First-principles data

Task: estimate the PBEsol result for Mn3Fe2Pt3Ni4 [Pm, monoclinic] (remark: not the ground state; doubtful).
Answer: energy of mixing from Fe5Pt3Ni4 and Mn5Pt3Ni4 in the Pm structure 3.667 meV/atom

Task: estimate the LDA result for Mn2Fe3Pt3Ni4 [Pm, monoclinic] (remark: doubtful: it includes the strain energy of another functional's geometry).
Answer: energy of mixing from Fe5Pt3Ni4 and Mn5Pt3Ni4 in the Pm structure 15.19 meV/atom